Simulation summary

crystal  space group  case  method  remark  result
amorphous InGaZnO₄ capped with amorphous Al₂O₃  -  Al atom (bonded to 3 O at 1.78 to 1.79 Å and 2 F at 1.88 to 1.92 Å; bonded to the added F; 3.6 Å into the amorphous Al2O3 from the interface) at an O vacancy with added 2 F (charge 0; 2.3 Å into the amorphous Al2O3 from the interface) in a stack  HSE06 ΔSCF  atoms' shifts narrowly missed their lab check; one small model of the interface; the frozen core made Al's shifts 12% off in test molecules  core-level Al 2p binding-energy shift (relative to the same atom without the defect) 1.04 eV
wurtzite AlN  -  O_N-Be_Al associate, charge 0, atom: Al with 1 O at 1.84 Å and 3 N at 1.87 to 1.88 Å, 1.8 Å from the defect  HSE06 ΔSCF on r2SCAN geometries  such values missed their lab check, which had only other elements  core-level Al 2p binding-energy shift (relative to the perfect crystal) 0.48 eV
W(110)–amorphous Al₂O₃–W(110) junction with O added at an areal density of 6.2 nm⁻²  -  Al atom (bonded to 5 O at 1.81 to 1.94 Å; 2.3 Å from the defect's centre; 3.4 Å into the amorphous Al2O3 from the electrode's outer plane) at an O vacancy (3.8 Å into the amorphous Al2O3 from the electrode's outer plane) in a stack  r2SCAN ΔSCF  atoms' shifts narrowly missed their lab check; one small model of the interface; the stack has a lower, rebuilt form; includes a wider rearrangement of the stack; a lower structure may be missing; a final state screened by an electron from the metal, up to 1 eV under the poorly screened one; the shift's zero is unsure by a few tenths of an eV; the frozen core made Al's shifts 12% off in test molecules  core-level Al 2p binding-energy shift (relative to the mean line 3 to 5.5 Å from the metal in the amorphous Al2O3 without the defect) 0.54 eV
Al₂O₃ on (001) silicon  -  Al atom (bonded to 4 O at 1.82 to 2.04 Å and 1 Al at 2.78 Å; 1.6 Å from the defect's centre; 2.5 Å into the amorphous Al2O3 from the interface) at an O vacancy (charge 0; 2.8 Å into the amorphous Al2O3 from the interface) in a stack  HSE06 ΔSCF  atoms' shifts narrowly missed their lab check; one small model of the interface; the frozen core made Al's shifts 12% off in test molecules  core-level Al 2p binding-energy shift (relative to the mean line inside the amorphous Al2O3 without the defect) -0.65 eV
HfSiO4  I41/amd  Al on Si's site next to a vacancy of O, charge +1, atom: Al with 4 O at 1.71 to 1.99 Å, part of the defect  r2SCAN ΔSCF  such values missed their lab check, which had only other elements  core-level Al 2p binding-energy shift (relative to Al on Si's site at charge -1) 1.46 eV; initial-state part of the Al 2p shift (relative to Al on Si's site at charge -1) 1.49 eV; final-state (screening) part of the Al 2p shift (relative to Al on Si's site at charge -1) -0.03 eV
alpha-Al₂O₃  R3̄c  point defect Coᵢ, charge -1, atom: Al with 4 O at 1.77 to 2.02 Å and 1 Co at 2.07 Å, 2.1 Å from the defect  PBEsol ΔSCF on r2SCAN geometries  such values missed their lab check, which had only other elements  core-level Al 2p binding-energy shift (relative to the perfect crystal) -1.72 eV
amorphous Al₂O₃ capped with amorphous ZrO₂  -  Al atom (bonded to 4 O at 1.84 to 1.87 Å; 1.7 Å from the defect's centre; 2.7 Å into the amorphous Al2O3 from the interface) at an O vacancy (charge 0; 1.1 Å into the amorphous Al2O3 from the interface) in a stack  r2SCAN ΔSCF on HSE06 geometries  atoms' shifts narrowly missed their lab check; one small model of the interface; the frozen core made Al's shifts 12% off in test molecules  core-level Al 2p binding-energy shift (relative to the same atom without the defect) -0.96 eV
amorphous In₃GaZn₂O₈ capped with amorphous Al₂O₃  -  Al atom (bonded to 5 O at 1.75 to 1.91 Å; 2.3 Å from the defect's centre; 5.3 Å into the amorphous Al2O3 from the interface) at interstitial H (charge +1; 3.6 Å into the amorphous Al2O3 from the interface) in a stack  r2SCAN ΔSCF on HSE06 geometries  atoms' shifts narrowly missed their lab check; one small model of the interface; includes a wider rearrangement of the stack; the frozen core made Al's shifts 12% off in test molecules  core-level Al 2p binding-energy shift (relative to the mean line inside the amorphous Al2O3 without the defect) 0.12 eV
amorphous InGaZn₄O₇ capped with amorphous Al₂O₃  -  Al atom (bonded to 4 O at 1.79 to 1.96 Å and 1 S at 2.29 Å; bonded to the added S; 2.2 Å into the amorphous Al2O3 from the interface) at an O vacancy with added S (charge 0; 0.1 Å into the amorphous Al2O3 from the interface) in a stack  PBEsol ΔSCF on HSE06 geometries  atoms' shifts narrowly missed their lab check; one small model of the interface; includes a wider rearrangement of the stack; the frozen core made Al's shifts 12% off in test molecules  core-level Al 2p binding-energy shift (relative to the mean line inside the amorphous Al2O3 without the defect) -0.36 eV; initial-state part of the Al 2p shift (relative to the mean line inside the amorphous Al2O3 without the defect) -0.06 eV; final-state (screening) part of the Al 2p shift (relative to the mean line inside the amorphous Al2O3 without the defect) -0.30 eV
layer of (100)-oriented o-Hf₀.₅Zr₀.₅O₂ with an amorphous Al₂O₃ underlayer  -  Al atom (bonded to 5 O at 1.81 to 1.96 Å; 3.4 Å from the defect's centre; 2.3 Å into the amorphous Al2O3 from the interface) at interstitial O (charge +2; spin moment 2 μB; 0.6 Å into the amorphous Al2O3 from the interface) in a stack  HSE06 ΔSCF  atoms' shifts narrowly missed their lab check; one small model of the interface; the alloy is an ordered stand-in; the mean of any spin-split line; a lower structure may be missing; the frozen core made Al's shifts 12% off in test molecules  core-level Al 2p binding-energy shift (relative to the same atom without the defect) 0.37 eV
Si3N4 on the polar faces of Al0.25Ga0.75N  -  Al atom (bonded to 3 N at 1.87 to 1.88 Å and 1 Se at 2.38 Å; bonded to the added Se; 1.0 Å into the Al0.25Ga0.75N from the interface at the metal face (0001) of Al0.25Ga0.75N) at an N dangling bond (backed by two Si and one Al) with Se in place of the N (charge 0; 1.4 Å into the amorphous Si3N4 from the interface at the metal face (0001) of Al0.25Ga0.75N) in a stack  PBEsol ΔSCF on HSE06 geometries  atoms' shifts narrowly missed their lab check; one small model of the interface; the frozen core made Al's shifts 12% off in test molecules  core-level Al 2p binding-energy shift (relative to the mean line inside the Al0.25Ga0.75N without the defect) -0.02 eV; initial-state part of the Al 2p shift (relative to the mean line inside the Al0.25Ga0.75N without the defect) 0.13 eV; final-state (screening) part of the Al 2p shift (relative to the mean line inside the Al0.25Ga0.75N without the defect) -0.15 eV
monoclinic HfO2(001) between Ti3AlC(001) electrodes  -  Al atom (bonded to 7 Ti at 2.72 to 2.90 Å, 1 Al at 2.74 Å and 1 Hf at 3.35 Å; bonded to the added Al; in the electrode's outer plane) at Al on Ti's site (in the electrode's outer plane) in a stack  r2SCAN ΔSCF  atoms' shifts narrowly missed their lab check; one small model of the interface; the stack's own moments are left out; the frozen core made Al's shifts 12% off in test molecules  core-level Al 2p binding-energy shift (relative to the mean line inside the electrode without the defect) -0.32 eV